| Crystal | Symmetry | System | Method | Result |
|---|---|---|---|---|
| cubic MoZn3 | Pm-3m, #221 | (111) surface, 6.6-Å-thick slab | HSE06 | average DOS within approximately ±0.2 eV of the Fermi level 0.677 states/eV per atom |
| rhombohedral Ba4Au3 | R-3m, #166 | (0001) surface, 9.1-Å-thick slab | HSE06 | average DOS within approximately ±0.2 eV of the Fermi level 1.005 states/eV per atom |
| tetragonal Fe2CoPt2Ni | P4mm, #99 | (110) surface, 3.7-Å-thick slab | r2SCAN | average DOS within approximately ±0.2 eV of the Fermi level 0.787 states/eV per atom; spin polarisation near the Fermi level -56.16 %; maximum local spin moment 3.408 μ_B |
| Hf2VS6 | R-3 | sheet, 2 layers | r2SCAN+D3(BJ) | average DOS within approximately ±0.2 eV of the Fermi level 0.337 states/eV per atom; spin polarisation near the Fermi level 98.27 %; maximum local spin moment 1.178 μ_B |